DFT results

1. NaBeP [P63/mmc], (0001) surface: r2SCAN+rVV10 ionization energy 1.74 eV
2. LuHfTaN4 [P21/c], (102) surface: r2SCAN ionization energy 4.09 eV
3. trigonal Sr9Sn3O2(01-12) surface [P-3m1, trigonal]: r2SCAN ionization energy 1.97 eV
4. triclinic Cs2Li2SiO4(001) surface [P-1, triclinic]: r2SCAN ionization energy 2.73 eV
5. As4S5 [P21/m], (10-1) surface: r2SCAN+rVV10 ionization energy 6.19 eV
6. triclinic La5Al3Ti3O18(011) surface [P-1, triclinic]: r2SCAN ionization energy 6.39 eV
7. rhombohedral RbSbO3(0001) surface [R-3, rhombohedral]: r2SCAN+rVV10 ionization energy 3.84 eV
8. rhombohedral Zr3N4(0001) surface [R-3m, rhombohedral]: PBEsol ionization energy 5.87 eV
9. orthorhombic CaPoO3(001) surface [Pnma, orthorhombic]: r2SCAN ionization energy 5.89 eV
10. orthorhombic SrMg2AlN3(101) surface [Pnnm, orthorhombic]: r2SCAN ionization energy 3.58 eV
11. monoclinic InAs3O9(001) surface [P2_1/c, monoclinic]: r2SCAN ionization energy 8.52 eV
12. NaIrS2 [R-3m], (0001) surface: r2SCAN+rVV10 ionization energy 2.01 eV
13. monoclinic ZnTiN2(010) surface [Cc, monoclinic]: r2SCAN+rVV10 ionization energy 4.51 eV
14. warwickite-type MgInO(BO3), (210) face: r2SCAN+rVV10 ionization energy 6.22 eV
15. tetragonal BaLa2ZnTe5(112) surface [I4/mcm, tetragonal]: r2SCAN ionization energy 5.26 eV
16. hexagonal CsRbSc2O4(0001) surface [P-6m2, hexagonal]: r2SCAN+rVV10 ionization energy 2.01 eV